DFT results

DFT (r2SCAN) predicts that GeSeTe (P3m1, #156) (remark: doubtful: the cell and its end members may not have kept one structure) has an energy of mixing ΔE_mix (reference states: GeTe2 and GeSe2, both in space group P-3m1) of 87.72 meV/atom.